Calculated properties

When a (10-10)-oriented rhombohedral ZrTaC<sub>2</sub> surface (space group R-3m, rhombohedral) (5.6 Å film) is calculated with PBEsol, the vacuum work function is 4.12 eV.

When Ta<sub>Zr</sub> in tetragonal ZrO<sub>2</sub> (space group P4<sub>2</sub>/nmc, tetragonal) (12.5% Ta) is calculated with LDA (remark: doubtful: the moment doesn't fit the electron count, so bands are partly filled on this k-mesh), the calculated max. energy gap near E<sub>F</sub> is 3.791 eV and the calculated ε(lowest unoccupied) − ε(highest occupied) is 0.000 eV. In experiments on undoped ZrO2 (tetragonal, P42/nmc), the band gap is 5.8 eV.

We ran PBEsol on a (10-10)-oriented trigonal CuAl<sub>3</sub> surface (space group P-3m1, trigonal) (7.3 Å film) and found that its vacuum work function is 3.95 eV.

When Va<sub>P</sub><sup>0</sup> (site 1 of 2) in tetragonal LaYP<sub>2</sub>O<sub>8</sub> (space group I-4m2, tetragonal) (36-atom cell) is calculated with r2SCAN, the total magnetization of the cell is 1 μB and the largest local magnetic moment (spin contribution) is 0.382 μB.